tetragonal YNiSiN (100) [P4/nmm, No. 129] (film thickness 7.2 Å) was studied in r2SCAN+rVV10, where its E_surf equals 2.1 J/m^2. Within DFT (LDA), the (100) surface of Ba2MgB2S6 [C2/m] (9.9 Å film) (remark: doubtful: it includes the strain energy of another functional's geometry) is found to have an E_surf of 0.5 J/m^2.